DFT results

At the HSE06-D3(BJ)//r2SCAN+rVV10 with a ωB97M-V cluster correction level, the etch step H2O2(g) → H2O (near the surface, with no covalent bond to it) + O (on the site's own Si and its neighbour Si), with the surface's Si-Si (the named bond) parted (the first reaction of H2O2 near the Si-Si dimer bond of (*O)(*Si)(*SiH)SiH; O inserted in one of its back bonds) on Si(100)-(2×1), with one H on each dimer atom (1.18 nm² cell) (remark: r2SCAN+rVV10 missed its lab check on barriers; another bond may react more easily) shows an E(TS) − E(adsorbed state) of 1.15 eV, an energy of the TS referenced to the separated reactants of 0.82 eV, an energy barrier for the back reaction of 6.75 eV and an effective activation energy E_a,eff (largest uphill climb from any state to a later one) of 1.15 eV. At the ωB97M-V/SMD//B3LYP-D4 level, the third transition state in the aqueous cleavage of the Ge-Si bond of Ge(SiH3)(OH)2-SiH3 (a cluster model of SiGe) by HF2⁻ with NH4⁺ (3 further explicit waters, etchant at 1 mol/L, its parts already together, associative path; at this point: H transfer) shows a charge of the central Ge in Knizia's intrinsic atomic orbital scheme of 1.35 e and a q_IAO(leaving Si) of -0.09 e.